[PBEsol] α-cristobalite SiO2(101) slab bearing 4.9 single silanols (≡Si-OH) per square nanometer of surface, band of the symmetric C-H stretch of CH3 bonded to Si (3 modes per cell) at the reacting site before the step O-SiMe3* + HfCl4 → O-HfCl3* + SiMe3Cl (earlier: SiMe3(NMe2) binds at O-H and loses NMe2 as HNMe2), cell covering 1.6 square nanometres (remark: not checked against measurements): infrared intensity (per cell, field normal to the surface) = 1.6 km/mol